Simulation summary

1. triclinic C14H16N2Te6 in P-1, under 4 GPa pressure: TM (remark: doubtful: the gap is so narrow that the bands may be inverted) orientationally averaged effective hole mass (harmonic average) 1.353 mₑ
2. Na2PdBr6 in R-3: r2SCAN-L orientationally averaged effective hole mass (harmonic average) 0.932 mₑ
3. trigonal HgCd2Mg3Se6 in P3m1: PBEsol orientationally averaged effective hole mass (harmonic average) 0.296 mₑ
4. trigonal La2UO6 in P-3m1: r2SCAN orientationally averaged effective hole mass (harmonic average) 1.761 mₑ
5. pyrochlore In2Si2O7: SCAN+rVV10 orientationally averaged effective hole mass (harmonic average) 1.612 mₑ
6. rhombohedral TlOsBr6 in R-3m, [11-20] axis strained uniaxially by -1.5%: PBEsol (remark: doubtful) orientationally averaged effective hole mass (harmonic average) 1.189 mₑ
7. ZnSe in R3m: r2SCAN orientationally averaged effective hole mass (harmonic average) 0.298 mₑ [experimental value: ZnSe (zincblende, F-43m): hole mass 0.6 m_e]
8. monoclinic RuO4 in C2/c, under 2 GPa pressure: HSE06+D3 (remark: doubtful) orientationally averaged effective hole mass (harmonic average) 4.373 mₑ
9. CaAl2P2 in P63/mmc: r2SCAN orientationally averaged effective hole mass (harmonic average) 0.249 mₑ, G_VRH 52.30 GPa, E_VRH 126.8 GPa, elastic stiffness c11 151.6 GPa, elastic stiffness c12 37.91 GPa
10. InAlS2Se in Cmc21, +3% biaxial strain in the (010) plane, other dimensions held: LMBJ orientationally averaged effective hole mass (harmonic average) 1.191 mₑ
11. rhombohedral CuAuCl6 in R-3: LMBJ (remark: doubtful: the gap is so narrow that the bands may be inverted) orientationally averaged effective hole mass (harmonic average) 0.444 mₑ
12. ScYAl2O6 in P-3m1: PBEsol orientationally averaged effective hole mass (harmonic average) 1.143 mₑ, G_VRH 94.38 GPa, E_VRH 243.8 GPa, elastic stiffness c11 292.2 GPa, elastic stiffness c12 134.6 GPa
13. Na4GaCl5 in C2/m: r2SCAN orientationally averaged effective hole mass (harmonic average) 2.256 mₑ
14. orthorhombic SnPbS2 in Amm2, ε_biax = +1% in the (001) plane, all other strains zero: HSE06 (remark: doubtful) orientationally averaged effective hole mass (harmonic average) 0.224 mₑ
15. polar orthorhombic ZrO2: BLYP orientationally averaged effective hole mass (harmonic average) 1.892 mₑ
16. triclinic NbCsI5Cl in P1, cell parameters taken from RbNbI5Cl: PBEsol (remark: doubtful) orientationally averaged effective hole mass (harmonic average) 0.580 mₑ
17. monoclinic C18H16S2 in P21/c, under 4.5 GPa pressure: HSE06+D3(BJ) (remark: doubtful) orientationally averaged effective hole mass (harmonic average) 2.371 mₑ
18. tetragonal Ga2SiSe in I-42d: r2SCAN orientationally averaged effective hole mass (harmonic average) 0.205 mₑ, median of the energy distribution of optical transitions 3.943 eV
19. hexagonal ordered InSe0.5S0.5 in P-6m2, -1% (0001) biaxial strain: LDA orientationally averaged effective hole mass (harmonic average) 0.190 mₑ, energy difference ΔE with respect to the unstrained lattice 1.922 meV/atom, mean in-plane normal stress in the tension-positive convention -0.968 GPa
20. C5H8Cl8Ta2O5 in P21/c: r2SCAN+D3(BJ) (remark: doubtful) orientationally averaged effective hole mass (harmonic average) 8.463 mₑ
21. C28H24N2O4Se4 in P-1: HSE06+D3 (remark: doubtful) orientationally averaged effective hole mass (harmonic average) 5.379 mₑ
22. tetragonal CrBaO4 in I41/a, [100] axis strained uniaxially by -0.5%: r2SCAN (remark: doubtful) orientationally averaged effective hole mass (harmonic average) 2.416 mₑ
23. tetragonal LiBSe2 in I-42d: r2SCAN orientationally averaged effective hole mass (harmonic average) 0.391 mₑ, median of the energy distribution of optical transitions 6.384 eV
24. Cl in Cmce: HSE06+D3 (remark: doubtful) orientationally averaged effective hole mass (harmonic average) 7.059 mₑ
25. rhombohedral Zn5Hg2S5Se2 in R3m: r2SCAN orientationally averaged effective hole mass (harmonic average) 0.417 mₑ
26. rhombohedral Al4B3P3As4 in R3m, uniaxial strain ∥ [0001]: +1.5%, transverse dimensions constant: r2SCAN orientationally averaged effective hole mass (harmonic average) 0.294 mₑ, energy difference ΔE with respect to the unstrained lattice 3.005 meV/atom, uniaxial stress (tension positive) 3.552 GPa
27. quartz-type GeO2, [0001] axis strained uniaxially by -2%: MGGAC (remark: doubtful) orientationally averaged effective hole mass (harmonic average) 3.707 mₑ
28. rhombohedral Zn5Mg2S4Se3 in R3m: PBEsol orientationally averaged effective hole mass (harmonic average) 0.388 mₑ
29. trigonal ordered Si0.5Sn0.5 in P3m1: GLLB-SC orientationally averaged effective hole mass (harmonic average) 0.132 mₑ
30. CuBS2 in P21: v2-sregTM orientationally averaged effective hole mass (harmonic average) 1.613 mₑ
31. trigonal Ni2ZnBr6 in P-31m, cell parameters taken from CdNi2Br6: HSE06 (remark: doubtful) orientationally averaged effective hole mass (harmonic average) 1.113 mₑ
32. hexagonal ZnPbMgSe3 in P63mc, under 6 GPa pressure: TASK orientationally averaged effective hole mass (harmonic average) 0.606 mₑ